First-principles data

[r2SCAN+SOC] TaVC2 (P4/mmm, No. 123): energy of formation = -0.62 eV per atom
[r2SCAN meta-GGA] LuGe2NbO8 (I-4m2, No. 119): energy of formation = -2.53 eV per atom